Task: estimate the r²SCAN result for SbO2 (Pna21).
Answer: density 6.53 g/cm³, energy above competing phases -83 meV/atom and cohesive energy 4.24 eV/atom
In experiments on SbO2 (Pna21), the density is 6.5 g/cm³ (cervantite). In experiments on SbO2 (phase not stated), the cohesive energy is 4.1853 eV per atom (0 K).

Q: What does r2SCAN+rVV10 give for HfTi4Se10 (P-3m1)?
A: The density is 5.66 g/cm³, the energy above competing phases is 12 meV/atom, the cohesive energy is 4.90 eV/atom and the states at Fermi level is 0.12 per eV per atom.

Q: What does r²SCAN give for NbMn$_{3}$Al$_{8}$ (Pmmm, orthorhombic) (spin polarisation off)?
A: The density is 4.76 g/cm³, the cohesive energy is 3.85 eV/atom and the states at Fermi level is 1.225 per eV per atom.

Task: estimate the r²SCAN result for TiV$_{2}$C$_{3}$ (C2/m, monoclinic).
Answer: density 5.55 g/cm³, energy above competing phases 44 meV/atom, cohesive energy 6.83 eV/atom and states at Fermi level 0.46 per eV per atom

Task: estimate the r2SCAN+rVV10 result for MgAl$_{10}$O$_{16}$(NO$_{2}$)$_{6}$(NO$_{3}$)$_{6}$ (C2/m, monoclinic) (spin polarisation off).
Answer: density 2.62 g/cm³ and cohesive energy 4.67 eV/atom

Q: What does r2SCAN+U give for (NH4)3Cu4F11 (C2)?
A: The density is 3.06 g/cm³ and the energy above competing phases is 28 meV/atom.

Task: estimate the r2SCAN+rVV10 result for ScAgSb$_{2}$ (P4/nmm, tetragonal).
Answer: density 7.33 g/cm³, cohesive energy 3.76 eV/atom and states at Fermi level 0.292 per eV per atom

Q: What does r2SCAN+rVV10 give for Y$_{2}$BiO$_{5}$ (P$\bar{1}$, triclinic)?
A: The density is 6.76 g/cm³, the energy above competing phases is 28 meV/atom and the cohesive energy is 6.09 eV/atom.